crystal, space group, theory, CIE L*, CIE a*, colour coordinate b*, "CIE 1976 a,b chroma"
In10Ag2Ba, Fmmm, DFT-r2SCAN, 91, 0.00, 0.00, 1